{"formula": "gas-phase protolysis Ir(EtCp)(CO)2 + HI → IrI(CO)2 + EtCpH", "case": "EtCpH: 1-ethylcyclopentadiene", "xc": "PBE0-D3(BJ)//ωB97X-D3(BJ)", "remark": "the same calculation in ωB97M-V missed its lab check on transition metals' reaction enthalpies", "enthalpy of reaction at 298 K [kJ mol⁻¹]": 75.7}
{"formula": "the gas-phase insertion CoCl2 + SiF2 → Co(SiClF2)Cl", "xc": "ωB97M-V//ωB97X-D3(BJ)", "remark": "this method missed its lab check on transition metals' reaction enthalpies; a ground state's spin is unsure", "enthalpy of reaction at 298 K [kJ mol⁻¹]": -78.2, "reaction Gibbs energy ΔrG at 100 °C and 1 bar [kJ mol⁻¹]": -25.0, "reaction Gibbs energy ΔrG at 200 °C and 1 bar [kJ mol⁻¹]": -10.4, "reaction Gibbs energy ΔrG at 300 °C and 1 bar [kJ mol⁻¹]": 4.0, "reaction Gibbs energy ΔrG at 400 °C and 1 bar [kJ mol⁻¹]": 18.4}
{"formula": "the gas-phase ligand exchange VOCl3 + AlH(CH3)2 → VH(O)Cl2 + Al(CH3)2Cl", "xc": "PW6B95-D3(BJ)//ωB97X-D3(BJ)", "remark": "not checked against measurements", "enthalpy of reaction at 298 K [kJ mol⁻¹]": -38.5}
{"formula": "vapor-phase conversion of HfH3I and AlH3 into HfH4 and AlH2I by exchange of ligands", "xc": "PBE0-D3(BJ)//ωB97X-D3(BJ)", "remark": "not checked against measurements", "enthalpy of reaction at 298 K [kJ mol⁻¹]": 51.0}
{"formula": "silyl-transfer reaction MoOF4 + SiHCl3 → MoO(SiCl3)F3 + HF in the gas phase", "xc": "r2SCAN-D4//ωB97X-D3(BJ)", "remark": "not checked against measurements", "enthalpy of reaction at 298 K [kJ mol⁻¹]": 116.2}
{"formula": "vapor-phase conversion of IrCl(CO)3 into Ir(SiH2Cl)Cl2(CO)3 via SiH2Cl2 oxidative addition", "xc": "ωB97M-V//ωB97X-D3(BJ)", "remark": "this method missed its lab check on transition metals' reaction enthalpies", "enthalpy of reaction at 298 K [kJ mol⁻¹]": 10.9, "reaction Gibbs energy ΔrG at 100 °C and 1 bar [kJ mol⁻¹]": 74.1, "reaction Gibbs energy ΔrG at 200 °C and 1 bar [kJ mol⁻¹]": 91.6, "reaction Gibbs energy ΔrG at 300 °C and 1 bar [kJ mol⁻¹]": 108.8, "reaction Gibbs energy ΔrG at 400 °C and 1 bar [kJ mol⁻¹]": 125.9}
{"formula": "reaction of WO2ClF with HF to form WO2F2 and HCl in the gas phase", "xc": "PBE0-D3(BJ)//ωB97X-D3(BJ)", "remark": "the same calculation in ωB97M-V missed its lab check on transition metals' reaction enthalpies", "enthalpy of reaction at 298 K [kJ mol⁻¹]": 1.4}
{"formula": "the gas-phase protolysis WOCl3F + HCl → WOCl4 + HF", "xc": "PW6B95-D3(BJ)//ωB97X-D3(BJ)", "remark": "the same calculation in ωB97M-V missed its lab check on transition metals' reaction enthalpies", "enthalpy of reaction at 298 K [kJ mol⁻¹]": 18.5}
{"formula": "vapor-phase conversion of Ga(CH3)F2 and Al(CH3)3 into Ga(CH3)2F and Al(CH3)2F by exchange of ligands", "xc": "ωB97M-V//ωB97X-D3(BJ)", "remark": "not checked against measurements", "enthalpy of reaction at 298 K [kJ mol⁻¹]": -99.3, "reaction Gibbs energy ΔrG at 100 °C and 1 bar [kJ mol⁻¹]": -103.7, "reaction Gibbs energy ΔrG at 200 °C and 1 bar [kJ mol⁻¹]": -104.8, "reaction Gibbs energy ΔrG at 300 °C and 1 bar [kJ mol⁻¹]": -105.8, "reaction Gibbs energy ΔrG at 400 °C and 1 bar [kJ mol⁻¹]": -106.9}
{"formula": "gas-phase ligand exchange TiH2CpCl + SiH4 → TiH3Cp + SiH3Cl", "xc": "CCSD(T)//ωB97X-D3(BJ)", "remark": "not checked against measurements", "enthalpy of reaction at 298 K [kJ mol⁻¹]": 139.1}
{"formula": "reaction of SiH2Cl2 with HBr to form SiHBrCl2 and H2 in the gas phase", "xc": "PW6B95-D3(BJ)//ωB97X-D3(BJ)", "enthalpy of reaction at 298 K [kJ mol⁻¹]": -77.4}
{"formula": "reaction of SiH2I2 with CH3C(O)OH to form SiH2IOC(CH3)(O) and HI in the gas phase", "xc": "CCSD(T)//ωB97X-D3(BJ)", "enthalpy of reaction at 298 K [kJ mol⁻¹]": -12.1}